First-principles data

Q: What does r²SCAN+rVV10 give for LiTlZnBr4 [#11]?
A: The mean electron effective mass is 0.92 electron masses.